Simulation summary

Compound & System & Method & Remark & Total in-plane IR intensity per cell (both components added) [km/mol] \\
\hline
hydroxylated α-cristobalite SiO2(101) (single silanols, 4.9 OH/nm²) & band of the Hf-O stretch of O bonded to C and Hf (mixed with the O-C stretch of CH3 bonded to O; 2 modes per cell) at the reacting site before the step O-Hf(OMe)3* → O-HfH(OMe)2* + H2C=O (earlier: Hf(OMe)4 monomer binds at O-H and loses OMe as MeOH), 1.6 nm² cell & GGA-PBEsol & not checked against measurements; less sure, as it couples to atoms that were held; rough, from few k-points & 84 \\
bare Si(001)-2×1 & band of the antisymmetric deformation of GeH3 bonded to Si (2 modes per cell) at the reacting site after the step GeH4(g) → GeH3* + H* (at the two atoms of one dimer (bare Si and bare Sn)), 2.4 nm² cell & GGA-PBEsol & not checked against measurements; the product may have lower forms; rough, from few k-points & 200 \\